DFT results

Crystal, Case, Theory, Remark, Thermochemical threshold energy at 0 K [eV]
the gas-phase ion-pair formation e⁻ + GaH(OtBu) → GaH⁻ + OtBu⁺ (rearranged) + e⁻, -, ωB97M-V//ωB97X-D3(BJ), not checked against measurements, 8.10
gas-phase ion-pair formation e⁻ + AsCl2(OEt) → AsCl(OEt)⁺ + Cl⁻ + e⁻, -, PBE0-D3(BJ)//ωB97X-D3(BJ), not checked against measurements, 7.53
gas-phase dissociative ionization e⁻ + (SiMe2OMe)2O → CH3Si(O)(CH3)OCH3 + SiMe2(OMe)⁺ + 2 e⁻, "parent molecule: 1,3-dimethoxytetramethyldisiloxane", B2GP-PLYP-D3(BJ)//ωB97X-D3(BJ), not checked against measurements, 12.02
gas-phase dipolar dissociation e⁻ + Ru(CO)₃(PH₃) → Ru(CO)₂(PH₃)⁻ + CO⁺ + e⁻, -, B2GP-PLYP-D3(BJ)//ωB97X-D3(BJ), not checked against measurements, 14.56
gas-phase dissociative electron attachment e⁻ + Ta(OMe)2 → Ta(OMe)⁻ + OCH3, -, ωB97M-V//ωB97X-D3(BJ), not checked against measurements; a ground state's spin is unsure, 5.14
gas-phase ion-pair formation e⁻ + Te(OMe) → Te⁻ + OCH3⁺ (rearranged) + e⁻, -, PBE0-D3(BJ)//ωB97X-D3(BJ), not checked against measurements, 7.48
gas-phase dissociative electron attachment e⁻ + Ni(dmamp) → Ni + dmamp⁻, dmamp: 1-dimethylamino-2-methyl-2-propoxo, ωB97M-V//ωB97X-D3(BJ), not checked against measurements; the double hybrid and the other functionals disagree, 1.81
gas-phase dissociative electron attachment e⁻ + AlH2(NMe2) → AlH(NMe2) + H⁻, -, r2SCAN-D4//ωB97X-D3(BJ), not checked against measurements, 2.78
the gas-phase dissociative ionization e⁻ + InF(OH) → InF⁺ + OH + 2 e⁻, -, B2GP-PLYP-D3(BJ)//ωB97X-D3(BJ), not checked against measurements, 11.49
reaction WH₂F₂(g) + e⁻ → WH₂F⁺(g) + F⁻(g) + e⁻, -, PBE0-D3(BJ)//ωB97X-D3(BJ), not checked against measurements; a ground state's spin is unsure, 11.00
RuF₂(OH)⁺ formation from gas-phase RuF₃(OH) (e⁻ + RuF₃(OH) → RuF₂(OH)⁺ + F + 2e⁻), -, ωB97M-V//ωB97X-D3(BJ), not checked against measurements; a ground state's spin is unsure, 13.11
gas-phase dissociative ionization e⁻ + SiMe(OH) → Si(OH)⁺ + CH3 + 2 e⁻, -, PBE0-D3(BJ)//ωB97X-D3(BJ), not checked against measurements, 9.84
RhHCl + Cl⁺ + 2e⁻ channel in the electron ionization of gas-phase RhHCl₂, -, CCSD(T)//ωB97X-D3(BJ), not checked against measurements; a ground state's spin is unsure, 15.86
gas-phase negative ion formation via e⁻ + AlH₂(AsH₃) → AlH(AsH₃) + H⁻, -, PBE0-D3(BJ)//ωB97X-D3(BJ), not checked against measurements, 1.77
the gas-phase ion-pair formation e⁻ + GaF3(thf) → GaF2(thf)⁺ + F⁻ + e⁻, thf: tetrahydrofuran, r2SCAN-D4//ωB97X-D3(BJ), not checked against measurements, 9.10
gas-phase dissociative ionization e⁻ + Cu(acac)(CNMe) → Cu(acac)⁺ + CNMe + 2 e⁻, "CNMe: methyl isocyanide, acac: acetylacetonato", B2GP-PLYP-D3(BJ)//ωB97X-D3(BJ), not checked against measurements; the double hybrid and the other functionals disagree, 10.34